DFT results

formula  system  functional  binding energy of the lowest singlet exciton by the Bethe-Salpeter equation [eV]  height of the first bright exciton above the lowest singlet [meV]  separation of the lowest singlet from the first that isn't dark [meV]  total oscillator strength of the first bright exciton [per nm³]  best-polarised oscillator strength of the first bright exciton [per nm³]  height of the lowest singlet exciton above the lowest triplet [meV]
monoclinic yttrium oxytungstate  gap: G0W0  the Bethe-Salpeter equation (on r2SCAN's bands)  1.233  337  7  0.34  1.0  359.3